- a-B₃₄C₆₆ (ρ = 2.006 g/cm³): r2SCAN+rVV10 (remark: a learned potential made the glass) Cahill-Pohl minimum thermal conductivity at 300 K 1.7 W/(m K), Cahill-Pohl minimum thermal conductivity at high temperature 3.0 W/(m K), longitudinal speed of sound 11.5 km/s, transverse speed of sound 6.49 km/s
- a-TiO₂-BaO-Nb₂O₅ (36.7 mol% BaO and 18.3 mol% Nb₂O₅, balance TiO₂): r2SCAN+rVV10 (remark: a learned potential made the glass) Cahill-Pohl minimum thermal conductivity at 300 K 0.75 W/(m K), Cahill-Pohl minimum thermal conductivity at high temperature 0.81 W/(m K), longitudinal speed of sound 4.39 km/s, transverse speed of sound 2.24 km/s